Computed values

Compound	System	Functional	Remark	E_ea relative to the bulk conduction-band edge (mean of both sides) [eV]
free-standing HfO2 slab (parent phase: tetragonal P42/nmc, orientation: (100), cation layers: 8)	indexed on a 3.6 × 3.6 × 5.2 Å cell, with 1 HF taken up on each face per 37 Å² cell	HSE06 on r2SCAN+rVV10 geometries	not checked against measurements; it may have no barrier to the lower form; sensitive to the arrangement of H; only metastable; the k-mesh can miss a band edge	2.12